Computed values

r2SCAN meta-GGA predicts that Y2Ir3CuGa4 in P-4m2 has a shear modulus of 26.8 GPa, a Young's modulus of 75.5 GPa, a Poisson ratio of 0.41, a density of 10.3 g/cm³, a hydrostatic bulk modulus of 138 GPa and a universal anisotropy index of 2.4.
r2SCAN meta-GGA gives Mg1 Pt6 Sn1 in #123 a shear modulus of 76.6 GPa, a Young's modulus of 205 GPa, a Poisson ratio of 0.34, a density of 17.4 g/cm³, a hydrostatic bulk modulus of 215 GPa and a universal anisotropy index of 0.27.
r2SCAN meta-GGA gives Al6 Ga2 Pt1 in #71 a shear modulus of 46.0 GPa, a Young's modulus of 118 GPa, a Poisson ratio of 0.29, a density of 5.13 g/cm³, a hydrostatic bulk modulus of 91.7 GPa and a universal anisotropy index of 0.88.
r2SCAN meta-GGA predicts that Zn3In2O6 in P1 has a shear modulus of 45.6 GPa, a Young's modulus of 124 GPa, a Poisson ratio of 0.36, a density of 6.26 g/cm³, a hydrostatic bulk modulus of 144 GPa and a universal anisotropy index of 0.15.